Computed values

According to HSE06 hybrid DFT, monoclinic Mn2 O7 P2 (P21/c) (+0.8% biaxial strain in the (001) plane) (remark: not the ground state) has a net spin moment of 0.91 μB per atom.